r2SCAN+rVV10 run on α-cristobalite SiO2(101) with 4.9 OCH3 per nm², surface C atom (bonded to 3 H and O; level with the surface's top heavy atom; one of 8 alike) finished: C-H bond distance = 1.09 Å, C-O bond distance = 1.43 Å